According to optB88-vdW//r²SCAN+rVV10, dichlorobis(cyclopentadienyl)hafnium adsorbed on a full inhibitor layer of acetylacetone (enol) (bound by Hacac → C5H7O2* + ½ H2; 2.5 per nm²), less one molecule per cell, on clean ruthenium (0001) surface (supercell area of 1.57 nm²) (remark: not checked against measurements) has a molecular adsorption energy (negative if bound) of -1.13 eV.

According to HSE06-D3(BJ)//r²SCAN+rVV10, bis(ethylcyclopentadienyl)ruthenium adsorbed on a full inhibitor layer of butyltrihydroxysilane (bound by Si(nBu)(OH)3 → SiC4H11O3* + H*; 2.8 per nm²), less one molecule per cell, on methylated amorphous SiO2 (a model of SiOCH), with 2.8 Si-CH3 and 1.4 OH per nm² (1.45 nm² cell) (remark: not checked against measurements; one patch of a glass that a learned potential made; the slab may have a lower form) has a molecular adsorption energy (negative if bound) of -0.96 eV.

At the r²SCAN+rVV10 level, WCl5 adsorbed on a full inhibitor layer of butanethiol (bound by BuSH → C4H9S* + ½ H2; 5.6 per nm²) on clean TiN(100) (supercell area of 1.78 nm²) (remark: not checked against measurements; the reference layer relaxed to a lower form) shows a molecular adsorption energy (negative if bound) of -0.66 eV.

According to rev-vdW-DF2//r²SCAN+rVV10, bis(ethylbenzene)molybdenum adsorbed on a full inhibitor layer of aniline (bound by aniline + OH* → C6H6N* + H2O; 4.5 per nm²) on a-Al₂O₃ with an OH site density of 7.2 sites/nm² (supercell area of 1.11 nm²) (remark: not checked against measurements; crowded by its periodic images; one patch of a glass that a learned potential made; the slab has a lower form) has a molecular adsorption energy (negative if bound) of -0.66 eV.

According to rev-vdW-DF2//r²SCAN+rVV10, MoO2Br2 adsorbed on clean platinum (111) surface (supercell area of 1.07 nm²) (remark: this method missed its lab check on desorption; its electronic state is in doubt; the adsorbed molecule has a nearly broken bond) has a molecular adsorption energy (negative if bound) of -1.58 eV.

According to optB88-vdW//r²SCAN+rVV10, bis(cyclopentadienyl)dihydridomolybdenum adsorbed on model native oxide of W: a-WO₃, 4.1 OH nm⁻² (supercell area of 1.46 nm²) (remark: not checked against measurements; one patch of a glass that a learned potential made) has a molecular adsorption energy (negative if bound) of -1.48 eV.

At the rev-vdW-DF2//r²SCAN+rVV10 level, Mo(CO)6 adsorbed on a full inhibitor layer of isopropanol (bound by iPrOH → C3H7O* + ½ H2; 4.0 per nm²), less one molecule per cell, on clean tungsten (110) surface (supercell area of 1.48 nm²) (remark: not checked against measurements; it binds more strongly between the inhibitors) shows a molecular adsorption energy (negative if bound) of -0.26 eV.

At the optB88-vdW//r²SCAN+rVV10 level, HfI4 adsorbed on bare C54 TiSi₂(001) surface (supercell area of 1.57 nm²) (remark: not checked against measurements; the slab has a lower form) shows a molecular adsorption energy (negative if bound) of -4.53 eV.

At the ωB97M-V//r²SCAN+rVV10 level, HfI4 adsorbed on a full inhibitor layer of ethanol (bound by EtOH + OH* → C2H5O* + H2O; 5.9 per nm²) on a-HfO₂ with an OH site density of 6.7 sites/nm² (supercell area of 1.19 nm²) (remark: not checked against measurements; one patch of a glass that a learned potential made) shows a molecular adsorption energy (negative if bound) of -0.87 eV.

According to optB88-vdW//r²SCAN+rVV10, tetrakis(dimethylamido)hafnium adsorbed on a full inhibitor layer of aniline (bound by aniline → C6H6N* + ½ H2; 4.3 per nm²) on clean NiAl(110) (supercell area of 0.92 nm²) (remark: not checked against measurements) has a molecular adsorption energy (negative if bound) of -1.01 eV.

According to optB88-vdW//r²SCAN+rVV10, MoCl5 adsorbed on a full inhibitor layer of acetic acid (bound by AcOH → C2H3O2* + ½ H2; 6.7 per nm²), less one molecule per cell, on clean copper (111) surface (supercell area of 1.48 nm²) (remark: not checked against measurements; it binds more strongly between the inhibitors; the adsorbed precursor is ionized, so this holds only at about one per cell) has a molecular adsorption energy (negative if bound) of -1.35 eV.

At the r²SCAN+rVV10 level, tetrakis(dimethylamido)molybdenum adsorbed on amorphous MoO₃ surface bearing 4.1 OH groups per square nanometer, a model of the native oxide on Mo metal (supercell area of 1.46 nm²) (remark: not checked against measurements; one patch of a glass that a learned potential made) shows a molecular adsorption energy (negative if bound) of -3.56 eV.